At the BEEF-vdW on rev-vdW-DF2 geometries level, an ordered monolayer of the phosphonic acid C12H27O3P (R-PO(OH)2 → RPO3H* + ½ H2, R = dodecyl) on pristine Cu(100) (coverage 5.26 molecules nm⁻², 2 per surface cell) (remark: not checked against measurements) shows a bare-surface work function Φ_0 of 4.73 eV.

According to optB88-vdW on rev-vdW-DF2 geometries, an ordered monolayer of the phosphonic acid C11H23O3P (R-PO(OH)2 → RPO3H* + ½ H2, R = undec-10-enyl) on pristine Mo(110) (coverage 3.58 molecules nm⁻², 1 per surface cell) (remark: not checked against measurements; noisy by about 0.05 eV) has a bare-surface work function Φ_0 of 4.85 eV.